DFT results

According to LC-ωPBE-D3(BJ)/SMD//B3LYP-D4 with no outer waters, the aqueous equilibrium [Ce(C3H2O4)(H2O)8]⁺ + C3H2O4²⁻ ⇌ [Ce(C3H2O4)2(H2O)4]⁻ + 4 H2O (ligand, in any protonation state: malonate) (remark: the same calculation in ωB97M-V/SMD missed its lab check; the method's mean absolute error on like measurements is 10.4 log units) has a log10 of the binding constant at 25 °C of 14.0. According to ωB97M-V//ωB97X-D3(BJ), the gas-phase dissociation Hf(CF3)(NMe2)3⁻ → Hf(NMe2)3 + CF3⁻ (remark: not checked against measurements; the ion is at best metastable; a dipole-bound anion wouldn't show in this basis) has a dissociation energy at 0 K of 1.88 eV.